hybrid DFT (HSE06) gives Sn on Si's site next to a vacancy of Si in alpha-quartz SiO2 (P3221) (net spin 0 μB at charge -2 and 1 μB at charge -3) (remark: the same atoms are lower as another defect; a lower electronic state was found; it has rearranged away from the named sites; one charge is never the lowest (negative U); an unsure charge correction; one vibration describes it poorly; such values missed their lab check) a Huang–Rhys factor in charge state -2, starting from the geometry of charge state -3 of 88, an effective mode energy in charge state -2, one-dimensional -2/-3 configuration coordinate of 59 meV and an effective mode energy in charge state -3, one-dimensional -2/-3 configuration coordinate of 76 meV. HSE06 on r2SCAN geometries gives an O atom (neighbours Ga at 1.89 Å (which has 5 O), Ga at 1.90 Å (3 O), In at 2.16 Å (6 O), Zn at 2.32 Å (5 O); 3.0 Å from the defect) at an O vacancy with one H 2.3 Å away (charge 0; as H on metal; the missing O was bonded to 1 Ga and 2 Zn; the metals nearest to the vacant site are Ga at 1.7 Å, Zn at 1.8 Å, Zn at 2.2 Å, Zn at 2.6 Å and Ga at 3.2 Å) in amorphous multicomponent oxide with In, Ga and Zn cations in a mole ratio of 1:3:6 (remark: a learned potential made the glass; this form is never the stable one in HSE06) an atomic s spin population ρs in the PAW sphere of 0.005 electrons and a p-projected spin density integrated over the atomic PAW sphere of 0.032 electrons. HSE06 ΔSCF on r2SCAN geometries predicts that the O atom (of those within 4 Å) whose 1s level changes most at an O vacancy holding one H (charge -1; with two electrons trapped on metals) in amorphous multicomponent oxide with In, Ga and Zn cations in a mole ratio of 1:1:2 (remark: not checked against measurements; a learned potential made the glass; without the cell's charged background, about 0.2 eV higher per unit of positive charge; most sites may ionize in a larger cell; some sites include a lasting rearrangement of the glass; most sites are probably less stable than at charge +1) has a mean O 1s binding-energy shift of the 3 sites coordinated by 1 In and 3 Zn, referenced to the mean for O in the defect-free film of -0.44 eV and a mean O 1s core-level binding-energy shift over the 4 sites bonded to 3 Zn (relative to the O mean in the defect-free film) of -1.16 eV. rev-vdW-DF2 on r2SCAN+rVV10 geometries gives the reaction Ge-Se + H2 → Ge-H + H-Se of one molecule with one Ge-Se bond in a-GeSe (single bond of length 2.53 Å chosen for a low saddle-point energy, nearest neighbours 2 Se and 1 Ge for the attacked Ge and 2 Ge for the leaving Se, angle at the latter 99°) (remark: not checked against measurements; a learned potential made the glass) an energy of the pre-reaction complex relative to the gas-phase molecule and the bare glass of 0.04 eV. DFT (r2SCAN) gives a N_O center in alpha-quartz GeO2 (M_tot = 2 μ_B at q = +1, M_tot = 1 μ_B at q = 0) (remark: the same atoms are lower as another defect; from an extrapolated curve; such barriers missed their lab check, and real ones can be far lower) a classical barrier for electron capture at charge state +1 (configuration-coordinate diagram) of 0.60 eV, a nonradiative electron capture barrier in the Marcus approximation, charge state +1 before capture of 1.05 eV, a classical hole trapping barrier from configuration-coordinate potential energy curves, defect charge 0 before capture of 0.07 eV and a Marcus barrier for hole capture in charge state 0 of 0.10 eV. a mean-field microkinetic model on optB88-vdW//rev-vdW-DF2 (worse than guessing on published processes) predicts that thermal ALD of Ir on Ir(100) from Ir(MeCp)(cod), then NH3 (doses: 10 Pa for 2 s then 100 Pa for 10 s, with 5 s purges, cod: 1,5-cyclooctadiene) (remark: this model missed its lab check; the model has no sink for the precursor's carbon, so any that stays limits growth; self-limited growth) has a net Ir atom uptake per ALD cycle at 400 °C of 0.82 atoms/nm². HSE06 ΔSCF on r2SCAN+rVV10 geometries predicts that a surface Zn atom (bonded to 3 O, and to F of the adsorbate; level with the adsorbate-free surface's top heavy atom; Zn-O 1.89 to 2.02 Å, Zn-adsorbate F 2.07 Å) beside reacted HF (split into F (on Zn) and H (on O)) on clean wurtzite ZnO(10-10) (θ = 0.75 nm⁻²) (remark: its lab check passed, but had no case like this; its calibration, in a metal, may not carry over; other products may be lower) has an EB(Zn 2p3/2) (adsorbate-free surface E_vac = 0, calibrated to one experimental line) of 1026.49 eV. PBEsol ΔSCF on r2SCAN+rVV10 geometries gives a Cl atom (bonded to Ti of the surface) of the adsorbed product of the step AlCl3 → AlCl2* + Cl* on TiN(100) (clean surface) (θ = 0.86 nm⁻²) (remark: not checked against measurements; the product may have lower forms) a BE(Cl 2p3/2) + Φ(adsorbate-free surface) − BE(Cl 2p3/2, Cl bonded to Al in AlCl3 gas) of -5.59 eV. DFT (r2SCAN) gives an O atom (bonded to 2 Ga and 1 Zn; 3.60 Å from the defect) at interstitial H (charge +1; as a hydroxyl; nearest metals Ga at 2.3 Å, In at 2.5 Å, In at 2.5 Å, Ga at 2.6 Å and Ga at 2.8 Å) in amorphous multicomponent oxide with In, Ga and Zn cations in a mole ratio of 1:4:1 (remark: not checked against measurements; a learned potential made the glass; without the cell's charged background, about 0.2 eV higher per unit of positive charge; with the core hole its sign may differ) an initial-state chemical shift of the O 1s binding energy from its mean in the defect-free film of 0.17 eV and an O 1s BE shift (initial state only, same atom, defective minus pristine) of 0.09 eV. ωB97M-V//ωB97X-D3(BJ) predicts that the ligand exchange Co(acac)2 + SiCl4 → Co(acac)Cl + SiCl3OC(CH3)(CHC(CH3)(O)) in the gas phase (acac: acetylacetonate) (remark: not checked against measurements) has a molar reaction enthalpy ΔrH at T = 298 K of 52.9 kJ mol⁻¹, a Gibbs free energy of the products relative to the reactants at 100 °C and 1 bar of 43.1 kJ mol⁻¹, a Gibbs free energy of the products relative to the reactants at 200 °C and 1 bar of 40.7 kJ mol⁻¹, a Gibbs free energy of the products relative to the reactants at 300 °C and 1 bar of 38.4 kJ mol⁻¹ and a Gibbs free energy of the products relative to the reactants at 400 °C and 1 bar of 36.1 kJ mol⁻¹. rev-vdW-DF2 gives adsorbed CH2OH on Me-amd-precovered (2.4 nm⁻²) Ru(10-15) (1.69 nm² cell, Me-amd: N,N'-dimethylacetamidinate) a net Bader charge of the adsorbate of -0.30 e, an adsorbate-induced work function change of 0.02 eV and a wavenumber of the stiffest harmonic adsorbate mode of 3309 1/cm. DFT (r2SCAN) predicts that the F_i–Sc_Ga center in wurtzite GaN (P6_3mc, #186) (charge -1, atom: N with 3 Ga at 1.90 to 1.97 Å and 1 Sc at 2.11 Å, 2.1 Å from the defect) has a ground-state q_Bader(N) of -1.66 e and a defect-induced change in the Bader charge on nitrogen of -0.05 e. DFT (r2SCAN) predicts that heavily Te-doped Si3Ge (P-4m2) with 1.04% substitution on the Si sublattice (3.8×10²⁰ cm⁻³) (ordered alloy host, neutral periodic dopants, site surrounded by 2 Si and 2 Ge, undoped r2SCAN lattice kept, Wyckoff site symmetry mm2) (remark: not checked against measurements; another form is close in energy, and other methods may prefer it) has a spin-orbit-induced change in the band-filling energy EF − Ec of the undoped host at equivalent rigid-band electron doping of 0.000 eV. r2SCAN with HSE06 band edges gives a Ga_Sn center in ordered inverse spinel SnZn2O4 (P4_122, #91) (remark: a further charge may be stable; this method missed its lab check) a maximum stable charge state of 1 e and a lowest stable charge state of -1 e. hybrid DFT (HSE06) gives a Ni_Al center in w-AlN (charge -2, spin 1/2, about Cs symmetry, nucleus: Ni with 4 N at 2.06 to 2.18 Å, part of the defect and with the most spin) (remark: transition-metal guests' couplings missed their lab check; much of the isotropic part may be the PAW potential's error; the orbital term is left out, and may be large) an A_iso(⁶¹Ni) of 56.4 MHz. DFT (LDA) predicts that the polar Pca2₁ phase of Hf0.25Zr0.75O2 with 3.12 cat.% Ba and compensating vacancies on 1.56% of O sites (stress-free, one Zr24Hf7BaO63 SQS, monodomain, 1 = long axis, 3 = polarization direction with fluorite as the nonpolar reference) (remark: not checked against measurements) has an e33 of -1.75 C/m2, an e31 of -1.20 C/m2, an e32 of -1.81 C/m2, an e15 of -0.17 C/m2 and an e24 of 0.68 C/m2. rev-vdW-DF2 predicts that the band of the Al-O stretch of O bonded to Al and two Zn (mixed with the skeletal bend at Zn bonded to four O; one mode per cell) at the reacting site before the step O-AlCl2* + H2O → O-AlCl(OH)* + HCl (earlier: AlCl3 monomer binds at O-H and loses Cl as HCl) on OH-terminated amorphous InGaZnO4 (6.9 OH nm⁻²) (in-plane cell area of 1.2 nm²) (remark: such values missed their lab check in r2SCAN+rVV10; one small patch, and a learned potential made the glass) has a harmonic frequency of 810 1/cm. RPBE//r2SCAN+rVV10 gives the reaction SbH3(g) → SbH2* + H* (dissociative adsorption) at the two atoms of one dimer (bare As and bare As) on clean GaAs(001)-c(4×4)β (the dimer is the middle one of its block, 1.28 nm² cell) (remark: r2SCAN+rVV10 missed its lab check on barriers) a ΔE‡ (from the adsorbed state) of 1.25 eV, an apparent activation energy (TS relative to the separated reactants) of 1.41 eV and an overall kinetic barrier (largest cumulative energy climb between any state and a later one) of 1.41 eV. r2SCAN+rVV10 predicts that a 2-atom Zn cluster on bare TaC(100) (unreacted with the surface) (remark: this method missed its lab check) has an E(heaped or upright) − E(flat-lying) of 1.09 eV. r2SCAN+rVV10//rev-vdW-DF2 gives AlClI2* → AlI2* + Cl* on Al/Cu-terminated η2-CuAl(001) (axes b < c < a) (remark: this method puts whole depositions too far uphill) a reaction energy with each species adsorbed separately of 0.11 eV. LAK with a full core hole on r2SCAN geometries predicts that an O atom (of a hydroxyl; neighbours Ga at 1.98 Å (which has 5 O), In at 2.16 Å (6 O), In at 2.51 Å (7 O); H at 1.002 Å; 1.0 Å from the defect) at interstitial H (charge +1; as a hydroxyl; nearest metals Ga at 2.3 Å, Ga at 2.4 Å, In at 2.5 Å, Ga at 3.0 Å and In at 3.0 Å) in amorphous InGaO_x (In/Ga = 1/2) (remark: such values missed their lab check; a learned potential made the glass) has an O K-edge XAS onset shift vs. the same atom in the defect-free structure of 1.86 eV and a shift in the center of gravity of the O K-edge absorption relative to the same atom without the defect of 1.02 eV. HSE06 on r2SCAN geometries gives an H atom (neighbours Ga at 1.55 Å (which has 3 O), In at 2.19 Å (3 O); nearest O at 2.56 and 2.67 Å; H at 2.19 Å) at an O vacancy holding two H (charge 0; as two H on metals; the missing O was bonded to 1 In and 2 Ga; nearest metals In at 1.9 Å, Ga at 2.0 Å, Ga at 2.5 Å, Ga at 3.2 Å and Ga at 3.6 Å) in amorphous multicomponent oxide with In, Ga and Zn cations in a mole ratio of 2:3:1 (remark: such values missed their lab check, which had only other elements; a learned potential made the glass; includes a lasting rearrangement of the glass) a nuclear quadrupole coupling constant C_Q of ²H of 0.084 MHz and an asymmetry parameter of the nuclear quadrupole interaction of 0.16. LC-ωPBE-D3(BJ)/SMD//B3LYP-D4 gives attack by H2O2, with retention of its O–O bond, that ruptures the Ta–O bond of a TaO(OH)2-OTaO(OH)2 cluster representing Ta2O5 in aqueous medium (3 additional explicit water molecules, 1 M etchant, pathway in which the metal first binds the incoming group) (remark: this method missed its lab check; the change with temperature is unreliable; the metal has fewer neighbors than in many solids, so may react far more easily than its film; the metal may hold too few waters; ωB97M-V's barriers on metals are below measured ones; forms with a further bridge, which can be much lower, were left out) a log10 of the Eyring rate constant per bond (s⁻¹) at 80 °C and 1 M etchant of 2.0. hybrid DFT (HSE06) predicts that oxygen-vacancy–sulfur complex near the interface of an amorphous HfO2 film on amorphous In2O3 (distance from interface 1 into the amorphous HfO2: 2.0 Å) (remark: one site in one model; a lower state of another sort isn't counted; a lower structure may be missing; includes a wider rearrangement of the stack; not checked against measurements) has a reaction energy of passivation against elemental orthorhombic S8 (negative if exothermic), EF at gap center of a-In2O3 of -3.62 eV and a ΔE_rxn for passivation from H2S releasing H2 (exothermic negative), at mid-gap EF of amorphous In2O3 of -3.20 eV.